Task: estimate the HSE06-D3(BJ)//r²SCAN+rVV10 result for the reaction Mo(cht)(CO)2* + H2 → MoH(cht)(CO)2* + H* (with that H on an atom that held the fragment) on a-Si3N4 with 4.3 NH2 and 4.3 NH groups per nm² after chemisorption of Mo(cht)(CO)3 as Mo(cht)(CO)2* with loss of CO (simulation cell cross-section 1.16 nm²) (remark: not checked against measurements; a lower path may exist; its edge-sharing tetrahedra may be unusually reactive; one patch of a glass that a learned potential made; the adsorbed and transition states count from slightly different forms of the surface; the reference surface relaxed to a lower form; the slab has a lower form).
Answer: surface reaction barrier starting from the adsorbed state 1.07 eV

Task: estimate the RPBE + defect scattering theory result for Ar_Si in TiSi2 (titanium disilicide) (Fddd) (a shortest, b intermediate, c longest) (remark: not checked against measurements).
Answer: orientationally averaged specific residual resistivity (dilute limit) 17.7 μΩ cm per at.%

Task: estimate the B2GP-PLYP-D3(BJ)//ωB97X-D3(BJ) result for the gas-phase dissociative electron attachment e⁻ + Mo(CO)3(PMe3) → Mo(CO)3⁻ + PMe3 (remark: not checked against measurements).
Answer: reaction threshold energy from thermochemistry at 0 K 0.67 eV

Q: What does hybrid DFT (HSE06) give for B_i in α-quartz silicon dioxide (P3221) (charge +2, spin 1/2, about C1 symmetry, nucleus: O with 1 B at 1.48 Å and 2 Si at 1.77 to 1.79 Å, 1.48 Å from the atom with the most spin) (remark: this charge is never the stable one)?
A: The ¹⁷O A_iso is -65.3 MHz, the b(¹⁷O) in A∥ = a + 2b is -4.57 MHz, the nuclear quadrupole coupling constant of ¹⁷O is 6.67 MHz, the quadrupole asymmetry parameter is 0.32, the atomic spin population (Voronoi partitioning) is 0.036 electrons and the local s-channel spin population (PAW-sphere projection) is 0.006 electrons.

Task: estimate the r²SCAN (VASP) result for zirconium at a substitutional silicon site at the extrinsic stacking fault on the (111) plane in Si (elemental silicon) (Fd-3m) (charge state 0).
Answer: ΔV_rel at a site remote from the fault plane 6.6 Å³

Q: What does hybrid DFT (HSE06) give for Ru_Zr in monoclinic zirconium oxide (P21/c) (total magnetic moment 1 μB for q = -1 and 0 μB for q = -2) (remark: such barriers missed their lab check, and real ones can be far lower)?
A: The classical electron capture barrier at charge -1 from the configuration coordinate diagram is 0.06 eV and the electron capture barrier from Marcus theory (initial charge state -1) is 0.04 eV.

Task: estimate the ωB97M(2)//PBE0-D3(BJ) result for the gas-phase reaction AlEt2 → AlEt + Et (remark: not checked against measurements).
Answer: BDE at 298 K 162.3 kJ mol⁻¹

Task: estimate the transition-state theory on rev-vdW-DF2//r²SCAN+rVV10 result for the reaction MoO2Cl2 → MoOCl2* + O* at a full inhibitor layer of acetylacetone (enol) (bound by Hacac → C5H7O2* + ½ H2; 2.5 per nm²) on clean ruthenium (0001) surface (cell footprint 1.57 nm², gas pressure set to 10 Pa) (remark: not checked against measurements; the inhibitors move aside, over an unknown barrier; with estimated vibrations).
Answer: log10 of the first-order rate constant for reaction of the adsorbed species, in s⁻¹, at 400 °C 9.3

Q: What does PW6B95-D3(BJ)//ωB97X-D3(BJ) give for the homogeneous gas-phase silylation step NbF5 + SiH4 → Nb(SiH3)F4 + HF (remark: not checked against measurements)?
A: The ΔH‡ (298 K, singlet path, vs. separated reactants) is 164.6 kJ mol⁻¹.

Task: estimate the DFT-PBEsol result for Cl_Si in RhSi (rhodium monosilicide) (Pnma) (remark: not checked against measurements).
Answer: formation energy relative to the most stable Cl site in the extreme Rh-rich limit, where a native defect has zero formation energy 0.00 eV, formation energy relative to the most stable Cl site in the extreme Si-rich limit, where a native defect has zero formation energy 1.71 eV and relative formation energy of Cl (most stable site = 0) at chemical potentials midway between the two limits 0.00 eV

Task: estimate the HSE06 on r²SCAN geometries result for an O atom (bonded to 1 In and 3 Zn at 1.94 to 2.06 Å) in a-In–Ga–Zn–O with cation ratio In:Ga:Zn = 1:1:2 (melt-quench model no. 3, without defects) (remark: such values missed their lab check; a learned potential made the glass; the sign means little, as η is near 1).
Answer: C_Q(¹⁷O) 2.65 MHz

Task: estimate the DFT (LDA) result for wurtzite AlN co-doped with Be (16.7% of cation sites) and Ge (16.7% of cation sites) (fully relaxed, single Al32Be8Ge8N48 SQS) (remark: the same calculation in r2SCAN+rVV10 missed its lab check).
Answer: optical dielectric constant normal to the c-axis 4.77 and out-of-plane optical dielectric constant (parallel to c) 4.99

Task: estimate the transition-state theory on rev-vdW-DF2//r²SCAN+rVV10 result for the reaction Ru(chd)(CO)3 → Ru(chd)(CO)2* + CO* (Ru(chd)(CO)3 = tricarbonyl(1,3-cyclohexadiene)ruthenium) at a full inhibitor layer of butanethiol (bound by BuSH → C4H9S* + ½ H2; 5.6 per nm²) on bare (100) face of TiN (cell footprint 1.78 nm², gas pressure set to 10 Pa) (remark: not checked against measurements; from a constrained structure, not a true saddle; its electronic state is in doubt; the reference layer relaxed to a lower form; with estimated vibrations).
Answer: log10 of the first-order rate constant for reaction of the adsorbed species, in s⁻¹, at 250 °C -56.9

Task: estimate the scalar-relativistic LDA result for an isolated neutral P–Se atom pair (lowest electronic state found, relative to the separated-atom limit) (remark: not checked against measurements).
Answer: pair interaction energy at an interatomic distance of 1.8 Å -4.098 eV and pair interaction energy at an interatomic distance of 2 Å -5.116 eV

Task: estimate the PBEsol + spin-orbit coupling + Landauer transport result for the asymmetric 27.8° grain boundary (2 -8 7)/(-10 4 1) (Σ13) in fluorite AuAl2 (remark: the same calculation in r2SCAN missed its lab check on pure metals' clean boundaries; may depend on the cell's size; may not be converged).
Answer: areal resistance 1.16 fΩ m², R̄ (incident from (2 -8 7) grain) 44.0 %, R̄ (incident from (-10 4 1) grain) 43.4 % and Landauer–Büttiker conductance per unit area 0.3755 ×10¹⁵ S/m²

Task: estimate the hybrid DFT (HSE06) result for interstitial H near the interface of pseudomorphic Si0.75Ge0.25 on Si(001) (8.3 Å into the Si0.75Ge0.25 from interface 1, bonded to 2 Si at charge +1, bonded to 1 Si at charge -1) (remark: one site in one model).
Answer: total spin moment in charge state -1 0.00 μB, shortest interatomic distance from the H atom to a bonded neighbour, Si, charge state -1 1.677 Å and IAO partial charge on H (charge state -1) -0.23 e

Q: What does LAK ΔSCF on r²SCAN geometries give for an O atom (of a hydroxyl; neighbours In at 2.22 Å (which has 6 O), In at 2.25 Å (6 O), Zn at 2.32 Å (5 O); H at 0.976 Å; 0.98 Å from the defect) at interstitial H (charge +1; as a hydroxyl; nearest metals Zn at 2.3 Å, In at 2.7 Å, In at 2.7 Å, In at 2.8 Å and Zn at 3.0 Å) in amorphous InGaZnO4 (cooled at 3 K/ps) (remark: a learned potential made the glass; without the cell's charged background, about 0.2 eV higher per unit of positive charge)?
A: The XPS chemical shift ΔEb of the O 1s level relative to its mean in the defect-free film is 1.16 eV.

Q: What does rev-vdW-DF2 give for an ordered monolayer of the alkyne C12H5F17 (R-C≡CH → RCC* + ½ H2, R = 1H,1H,2H,2H-perfluorodecyl) on bare Mo(110) (3.58 molecules per nm², 1 per cell) (remark: this kind of calculation missed its lab check)?
A: The SAM thickness (uncoated surface's top atom to molecules' top atom, H atoms excluded) is 13.9 Å.

Task: estimate the DFT-PBEsol result for C migration by the vacancy mechanism in cubic Sc2O3 (Ia-3) (path: the lowest for long-range travel, on O's site, paired with a vacancy of O, charge 0) (remark: a rival form or path lies close; not checked against measurements).
Answer: minimum eigenvalue of ΔPij = Pij(saddle) − ⟨Pij(ground state)⟩, averaged over orientations, P being the elastic dipole tensor (positive for expansion) 6.9 eV, middle principal value of the elastic dipole difference between the transition state and the orientational average of the ground state, positive for expansion 12.1 eV and largest principal value of the saddle-point elastic dipole tensor relative to the orientationally averaged ground-state dipole tensor (positive for lattice expansion) 20.1 eV

Task: estimate the a mean-field microkinetic model on r²SCAN+rVV10//rev-vdW-DF2 (worse than guessing on published processes) result for thermal ALD of TiAl on Al-terminated γ-TiAl(110) from Ti(N(CH3)2)3Cp, then Al(CH3)2Cl, then H2 (doses: 10 Pa for 2 s then 100 Pa for 10 s then 100 Pa for 10 s, with 5 s purges) (remark: this model missed its lab check; the model has no sink for the precursor's carbon, so any that stays limits growth; the slab's lower magnetic state isn't used; no growth of TiAl, with solid TiC favoured; that may be false, as this functional puts deposition too far uphill).
Answer: net growth per cycle (GPC) of Al at 100 °C 0.00 atoms/nm² and net growth per cycle (GPC) of Ti at 100 °C 0.00 atoms/nm²

Q: What does B3LYP-D4/C-PCM give for the second intermediate in the aqueous cleavage of the Si-N bond of Si(OH)3-NHSiH3 (a cluster model of silicon nitride) by NH2OH (by its O) (3 further explicit waters, etchant at 1 mol/L, associative path; at this point: adduct)?
A: The internuclear distance of the scissile Si–N bond to the leaving group is 2.053 Å.

Task: estimate the optB88-vdW on rev-vdW-DF2 geometries result for an ordered monolayer of the phosphonic acid C4H11O3P (R-PO(OH)2 → RPO3H* + H*, R = butyl, H* on a surface anion) on bare wurtzite ZnO(10-10) (Γ = 2.98 molecules nm⁻², 1/cell) (remark: not checked against measurements).
Answer: monolayer formation energy per molecule from the uncoated substrate and the vapor (negative values favorable) -3.79 eV

Q: What does harmonic transition-state theory on r²SCAN+rVV10//rev-vdW-DF2 give for H2* + Cl* → HCl* + H* on Rh(111) predosed to 7.0 Cl per nm² (cell cross-section 1.01 nm^2) (remark: the same calculation in rev-vdW-DF2 missed its lab check on clean surfaces' barriers; the slab's lower magnetic state isn't used)?
A: The log₁₀(k1/s⁻¹), forward step, per site with θ = 1 for each adsorbed reactant, T = 200 °C is 3.0, the log₁₀(k1/s⁻¹), forward step, per site with θ = 1 for each adsorbed reactant, T = 300 °C is 4.3, the log₁₀(k1/s⁻¹), forward step, per site with θ = 1 for each adsorbed reactant, T = 400 °C is 5.2 and the 300 °C reverse rate constant per site at unit coverages, log10(k/s⁻¹) is 4.3.

Task: estimate the DD-PBE0 on HSE06 geometries result for V_Ge in alpha-germanium (at the measured lattice, charge -3, spin 1/2, about C1 symmetry, nucleus: Ge with 4 Ge at 2.46 to 2.51 Å, 5.68 Å from the atom with the most spin) (remark: probably depends on the cell's size; sensitive to the k-mesh).
Answer: atomic spin population (Voronoi partitioning) 0.017 electrons

Task: estimate the HSE06 ΔSCF on r²SCAN geometries result for a Zn atom (with a share of the trapped electrons; neighbours O at 2.07, 2.17 and 2.21 Å; H at 1.74 Å; nearest metal Zn at 2.43 Å; 1.69 Å from the defect) at an O vacancy holding one H (charge -1; as H on metal; the missing O was bonded to 4 Zn; nearest metals Zn at 1.7 Å, Zn at 2.1 Å, Zn at 2.2 Å, Zn at 2.7 Å and Ga at 3.1 Å) in Ga-Zn-O in the amorphous phase (Ga:Zn at. ratio 1:5) (remark: not checked against measurements; a learned potential made the glass; it may ionize in a larger cell; metals trap two of the electrons, and in HSE06 such forms are almost never as stable as charge +1; without the cell's charged background, about 0.2 eV higher per unit of positive charge).
Answer: XPS chemical shift ΔEb of the Zn 2p level relative to its mean in the defect-free film -0.33 eV

Q: What does r²SCAN-D4//ωB97X-D3(BJ) give for the gas-phase dissociative ionization e⁻ + Ru(allyl)I(CO)2 → Ru(allyl)(CO)2⁺ + I + 2 e⁻ (remark: not checked against measurements)?
A: The reaction threshold energy from thermochemistry at 0 K is 9.58 eV.

Q: What does HSE06 on r²SCAN geometries give for an O atom (bonded to 4 In; 2.69 Å from the defect) at an O vacancy holding one H (charge -1; as H on metal; the missing O was bonded to 1 In, 1 Ga and 1 Zn; nearest metals Zn at 1.9 Å, In at 2.2 Å, Ga at 2.4 Å, Ga at 3.0 Å and Ga at 3.4 Å) in amorphous In-Ga-Zn oxide (In:Ga:Zn = 2:1:1) (remark: such values missed their lab check; a learned potential made the glass; metals trap two of the electrons, and in HSE06 such forms are almost never as stable as charge +1; includes a lasting rearrangement of the glass)?
A: The C_Q(¹⁷O) is 2.19 MHz.

Task: estimate the PBEsol + spin-orbit coupling + Landauer transport result for the asymmetric 48.9° grain boundary (1 -4 0)/(-10 -2 7) (Σ51) in fcc Ir (remark: the same calculation in r2SCAN missed its lab check; a form of nearly equal energy has another resistance).
Answer: areal resistance 0.715 fΩ m², mean probability of electron backscattering at the interface 58.1 % and Landauer–Büttiker conductance per unit area 0.8132 ×10¹⁵ S/m²

Task: estimate the HSE06 on r²SCAN+rVV10 geometries result for a free-standing Hf0.5Zr0.5O2 slab (parent phase: polar orthorhombic Pca21, orientation: (010), cation layers: 6) (polar axis: c, ordering: alternate Hf and Zr planes, adsorbate loading per face: 2 NH3 per 27 Å²) (remark: not checked against measurements; sensitive to the arrangement of H; the k-mesh can miss a band edge).
Answer: mean ionization potential (IP) of the top and bottom surfaces 5.25 eV

Task: estimate the ωB97M-V//r²SCAN+rVV10 result for I2 on hydroxylated α-Al2O3(0001) with 15.3 bridging OH per nm² (molecular adsorption, coverage 0.73 nm⁻²) (remark: not checked against measurements).
Answer: E_ads (negative for stable adsorption) -0.65 eV

Task: estimate the optB88-vdW//rev-vdW-DF2 result for the reaction Co(CO)4(g) + SiH2I2(g) → CoSi(s) + 4 CO(g) + 2 HI(g) (remark: this method missed its lab check, putting depositions too far uphill).
Answer: E_elec(products) − E_elec(reactants) 2.52 eV, reaction free energy at 200 °C with each gas at 1 bar -0.15 eV, reaction free energy at 300 °C with each gas at 1 bar -0.65 eV and reaction free energy at 400 °C with each gas at 1 bar -1.14 eV

Task: estimate the hybrid DFT (HSE06) result for polar orthorhombic (Pca21) ZrO2 with N on 3.12% of the anion sites and F on 3.12% of the anion sites (Zr32O60N2F2 supercell, zero stress).
Answer: ⟨ε^S⟩, static relative permittivity 24.2, low-frequency dielectric constant along [100], the long axis, at constant strain 20.9, κ along b (static, fixed strain) 25.3 and low-frequency dielectric constant along [001], the polar axis, at constant strain 26.5